Calculated properties

Formula	Theory	d(Si-C), centre to ligand [angstrom]	d(Si-F), centre to ligand [angstrom]	IAO partial charge of the central Si atom [e]	net atomic charge of the central silicon atom by Bader partitioning [e]
gaseous Si(CH2SiMe3)F3	PBE0-D3(BJ)	1.817	1.581	1.93	3.21